Simulation summary

At the GGA-PBEsol level, Ga migration along the Σ5 (310)[001] symmetric tilt grain boundary in fcc Rh (remark: the same calculation in r2SCAN missed its lab check) shows a substitutional Ga energy relative to the most stable Ga site there of 0.00 eV, a relative stability of the Ga_Rh–V_Rh pair (energy above the most stable Ga state there) of 1.33 eV and an energy of interstitial or interstitialcy Ga above the most favourable Ga configuration there of 0.63 eV.
According to TASK, interstitial O atom in the vicinity of the a-HfO2/a-InGaZnO4 interface (1.1 Å into the amorphous HfO2 from interface 2, bonded to 1 Hf + 1 O + 1 Zn at charge +2, bonded to 3 Hf at charge -2) (remark: one site in one model; the same calculation in HSE06 missed its lab check) has an effective electron correlation energy, U_eff, of the defect in charge state -1 of -0.94 eV.
According to HSE06 ΔSCF on r2SCAN geometries, an In atom (neighbours O at 2.05, 2.17, 2.19, 2.27 and 2.29 Å; nearest metal Zn at 2.96 Å; 3.04 Å from the defect) at interstitial H (charge +1; as a hydroxyl; nearest metals Zn at 2.3 Å, Zn at 2.5 Å, In at 2.8 Å, In at 2.8 Å and In at 3.0 Å) in amorphous In-Zn mixed oxide with a molar In-to-Zn ratio of 1:3 (remark: not checked against measurements; a learned potential made the glass; includes a lasting rearrangement of the glass; without the cell's charged background, about 0.2 eV higher per unit of positive charge) has an EB(In 3d) − ⟨EB(In 3d, defect-free film)⟩ of 0.36 eV.
According to rev-vdW-DF2, incoming I atom adsorbed on Ru(0001) with 6.9 Cl per nm² already on the surface (cell cross-section 1.02 nm^2) has a total net Bader charge summed over the adsorbate atoms of -0.09 e, an adsorption-induced work function shift Δφ of -0.17 eV and an upper end of the adsorbate's harmonic vibrational spectrum of 131 1/cm.
According to r²SCAN, a Tc-on-Ti substitution in antiferrodistortive SrTiO3 (spin state with total moment 1 μB for defect charge +2 and 2 μB for defect charge +1) (remark: depends on the cell's size; may include a distortion of the host itself; such values missed their lab check) has an energy released on relaxing charge state +2 from the equilibrium geometry of charge state +1 to its own of 0.75 eV, a HR factor, q = +2, starting at the q = +1 geometry of 13, an effective phonon energy ħΩ in charge state +2, along the +2/+1 configuration coordinate of 46 meV, an energy released on relaxing charge state +1 from the equilibrium geometry of charge state +2 to its own of 0.77 eV, a HR factor, q = +1, starting at the q = +2 geometry of 13 and an effective phonon energy ħΩ in charge state +1, along the +2/+1 configuration coordinate of 47 meV.
At the HSE06 level, interstitial O atom in the vicinity of the a-HfO2/a-In2O3 interface (a-HfO2, 2.5 Å from interface 1, bonding 2 Hf + 1 O (charge +2) / 3 Hf (charge -2), EF = Ev of a-In2O3, vs. the O2 molecule) (remark: one site in one model; includes a wider rearrangement of the stack; the defect moves or rebonds away from this site; not converged with the cell's size; its depth differs with its charge; not checked against measurements) shows a defect formation energy in charge state -2 of 2.75 eV.
At the r2SCAN+rVV10 level, Pd cluster with 5 atoms on Pt(111) (most stable configuration found, no reaction with the surface) (remark: this method missed its lab check; the program warned about an electronic state) shows an energy gain per atom on clustering of isolated adatoms (positive if clustering is favorable) of 0.23 eV, a detachment energy of one atom to an isolated adatom of 0.40 eV, an average binding energy per atom of the supported cluster, free-atom reference (positive = bound) of 4.01 eV and an energy cost of dividing into two surface-bound clusters with 3 and 2 atoms of 0.56 eV.
According to r2SCAN+rVV10, a 4-atom palladium nucleus on the clean GaAs(110) surface (lowest-energy non-flat-lying structure) has a minimum Pd–Pd distance within the cluster of 2.68 Å, a min. distance to a surface arsenic atom of 2.30 Å, a net atomic charge summed over the cluster, Bader method of -0.79 e, a Σm_Hirshfeld over the cluster atoms (spin only) of 0.0 μB and an E_adh (vs. isolated cluster at its as-adsorbed geometry, positive if bound) of 9.86 eV.
At the r2SCAN-D4/SMD//B3LYP-D4 level, aqueous-phase silicon–oxygen bond scission by H2F3⁻ in silicon oxynitride modeled as the Si(NH2)(OH)2-OSiH3 cluster (associative pathway, 3 additional explicit waters, etchant concentration 1 mol/L) (remark: this method missed its lab check; the change with temperature is unreliable; probably overstates the barrier, as another protonated group would leave first) shows a log10 of the pseudo-first-order Eyring rate constant per bond in s⁻¹ at 80 °C and 1 mol/L etchant of 6.7.
At the r²SCAN level, ordered Al-for-W substitution (1 per 16 W sites) in W in #229 (neutral W15Al supercell, space group Pm-3m, uniaxial tension along [100], transverse stresses relaxed) shows a tensile stress (true) at 1% extension of 3.93 GPa, a tensile stress (true) at 2.5% extension of 9.25 GPa, a tensile stress (true) at 5% extension of 16.9 GPa, a tensile stress (true) at 7.5% extension of 22.4 GPa, a tensile stress (true) at 10% extension of 25.5 GPa and a tensile stress (true) at 12.5% extension of 27.3 GPa.
According to r2SCAN-D4/SMD//B3LYP-D4, Ge-Si oxidation in Ge(SiH3)2(OH)-SiH3 (cluster model for SiGe) by peroxyethanoic acid with added HF, aqueous (1 mol dm⁻³ preassociated etchant, 3 further water molecules treated explicitly, oxidation in one elementary step) (remark: this method missed its lab check; ωB97M-V's barriers for Ge and SiGe are far above those from measured etch rates) has a Gibbs free energy barrier at 25 °C (largest rise from the reactants or any preceding minimum, including off-path minima) of 46.9 kJ/mol and a log10 of the Eyring rate constant per bond (s⁻¹) at 25 °C and 1 M preassociated etchant of 4.6.
At the r2SCAN+rVV10//rev-vdW-DF2 level, Ni(CH2CHCH2)2* dissociation to Ni(CH2CHCH2)* and CH2CHCH2* on Ni–Si-terminated NiSi(111) with an adlayer of 7.8 Ni atoms nm⁻² (cell cross-section 1.16 nm^2) (remark: the same calculation in rev-vdW-DF2 missed its lab check on clean surfaces' barriers; the barrier may be far too high, as the path may not begin at the reactant's lowest pose; it binds differently on the clean surface) shows an ETS(covered) − ETS(clean), both relative to the gas phase of -1.10 eV.